Simulation summary

With MS0, we obtain for HgCu2SiSeSTe2 [Cm] (remark: doubtful) a hole mass (harmonic mean over directions) of 0.221 m_e.
Calculations on CaBaB4F16 [C2/m] with HSE06 (remark: doubtful) yield a hole mass (harmonic mean over directions) of 4.445 m_e.